| Formula | Symmetry | System | expt. | Functional | Remark | Result |
|---|---|---|---|---|---|---|
| SrGa4 | I4/mmm | - | - | r²SCAN | - | formation energy -0.48 eV atom⁻¹ |
| HfVWC2 | R3m | - | - | MACE-MPA-0 (machine-learned potential) | - | V/N 12.0 Å^3/atom |
| InAl2P2As | I-4m2, #119 | - | - | revTPSS | - | calculated Eg (direct) 1.841 eV |
| Co3NiAl4 | Im-3m | - | - | PBEsol | - | V/N 11.4 Å^3/atom |
| NaCuSi | P6_3/mmc, #194 | - | - | PET-MAD-S 1.6 (machine-learned potential) | - | elastic constant C44 16.95 GPa; VRH Poisson's ratio 0.333; longitudinal wave speed cL in a polycrystal 4.646 km/s; aggregate shear-wave velocity VS 2.327 km/s; elastic-constant Debye temperature TD 284.1 K |
| GaBPSb | P3m1 | at 6 GPa | - | PET-OMAD-S (machine-learned potential) | - | directionally averaged lattice thermal conductivity κL at 300 K 53.18 W/(m K); κ_lat ⊥ c at 300 K 59.46 W/(m K); c-axis lattice thermal conductivity at 300 K 40.63 W/(m K); mean phonon thermal conductivity κph at 300 K, excluding phonon-isotope scattering 55.57 W/(m K) |
| KLiTe | P4/nmm, #129 | - | - | PET-OMat-S (machine-learned potential) | - | directionally averaged lattice thermal conductivity κL at 300 K 1.890 W/(m K); κ_lat ⊥ c at 300 K 2.212 W/(m K); c-axis lattice thermal conductivity at 300 K 1.244 W/(m K); mean phonon thermal conductivity κph at 300 K, excluding phonon-isotope scattering 1.944 W/(m K) |
| rock salt CaS | - | +1% uniaxial deformation along [001] | - | PBEsol | - | directional harmonic mean hole mass ⟨1/mh*⟩⁻¹ 0.475 m0; GH 41.44 GPa; Hill-averaged Young's modulus 101.0 GPa; strain energy Es 0.872 meV/atom; stress along the uniaxial loading direction (positive for tension) 1.242 GPa |
| graphite (C) | P6_3/mmc, #194 | under biaxial strain of +1.5% in the (0001) plane | unstrained C (graphite, P63/mmc): band gap = 0.0 eV (0 K) | GFN1-xTB (tight binding) | - | calculated band-gap energy 0.00 eV |
| Cr3W | Fm-3m, #225 | - | - | PBEsol | - | calculated band-gap energy 0.00 eV |
| InB3N4 | P-43m, #215 | - | - | GW (G₀W₀@PBE) | - | calculated band-gap energy 4.57 eV |
| antifluorite Na2S | Fm-3m | - | - | PBE | without LO-TO splitting | top zone-centre optical mode 197 cm⁻¹ |